Within PBE, NiIrGe (space group P4/nmm, tetragonal) (at the lattice parameters of RuIrGe) is found to have an electronic density of states near the Fermi level (within about 0.2 eV) of 0.968 states/eV per atom. Within PBE, ScLuF6 (space group P2/m, monoclinic) (at the lattice parameters of YLuF6) is found to have a calculated energy gap of 4.9 eV. Ti2P4Te (space group P-6m2, hexagonal) was studied in PET-OMAD-S (machine-learned potential), where its bulk modulus B equals 73 GPa. ZrTiN2 (space group P4/mmm, tetragonal) was studied in SevenNet-0 (machine-learned potential), where its formation energy per atom equals -1.7 eV/atom. Within PBE, LiSbCr4O8 (space group Imm2) is found to have a magnetic moment per atom of 0.0 μB/atom. AlBP2 (space group C2/m, monoclinic) (at 4 GPa) was studied in LAK, where its electronic density of states near the Fermi level (within about 0.2 eV) equals 0.215 states/eV per atom. Within SevenNet-l3i5 (machine-learned potential), NiZnSn2 (space group P-3m1) (-2% biaxial strain in the (0001) plane) (remark: without LO-TO splitting) is found to have an ω_max(Γ) of 202 cm^-1. Within LDA, Si5Ge2Sn3 (space group Cm, monoclinic) is found to have a calculated energy gap of 0.0 eV. Within PET-MAD-S 1.6+D3(BJ) (machine-learned potential), W4S3Se5 (space group P3m1) is found to have a V/N of 20 A^3/atom. TaNb3As2P2 (space group Cm) (-1.6% uniaxial strain along [010]) was studied in PBE, where its softest optical mode frequency at q = 0 (negative if unstable) equals 125.8 cm^-1. FeCoB2 (space group Amm2, orthorhombic) was studied in PET-OMat-S (machine-learned potential), where its V/N equals 8 A^3/atom. Within PBE+U, Li2Ni3AlO6 (space group C2, monoclinic) is found to have a calculated Eg sampled on the k-grid (possibly larger than the full-zone gap, set to 0 when less than 0.1 eV) of 0.00 eV.